Computed values

An O atom (bonded to 1 In, 1 Ga and 2 Zn; 2.82 Å from the defect) at interstitial H (charge -1; as a hydroxyl; nearest metals Ga at 2.4 Å, Ga at 2.5 Å, Zn at 2.5 Å, Zn at 2.7 Å and In at 2.9 Å) in low-density amorphous structure of InGaZnO4 at 5.53 grams per cubic centimetre was studied in r2SCAN (remark: such values missed their lab check; a learned potential made the glass; metals trap two of the electrons, and in HSE06 such forms are almost never as stable as charge +1; includes a lasting rearrangement of the glass), where its ¹⁷O quadrupolar coupling constant C_Q equals -1.52 MHz and its quadrupolar asymmetry parameter ηQ equals 0.88.